Rh3Si2(0001) surface (P-3m1), d_slab = 10.1 Å by DFT (PBE) (remark: doubtful: it includes the strain energy of another functional's geometry) => surface energy σ 1.68 J/m2
elemental ruthenium (Ru), (0001) slab, d_slab = 17.2 Å by DFT (PBE) => surface energy σ 2.65 J/m2
Li2BiNbO6(11-20) surface (R-3), d_slab = 7.9 Å by SevenNet-l3i5 (machine-learned potential) => surface energy σ 0.87 J/m2
RuRhAl2(110) surface (P4/mmm), d_slab = 6.3 Å by DFT (r2SCAN) (remark: doubtful: it includes the strain energy of another functional's geometry) => surface energy σ 2.38 J/m2